First-principles data

formula & symmetry & case & theory & minimum distance between the two copper atoms [Å] \\
\hline
CuAu11Si2 & Cm & far pair & r²SCAN & 5.061 \\
Nb$_{8}$CuRh$_{7}$ & C2/m & large pair separation & r²SCAN & 4.801 \\
Nb$_{5}$CuO$_{6}$ & P4/mmm & large pair separation & PBEsol & 4.092 \\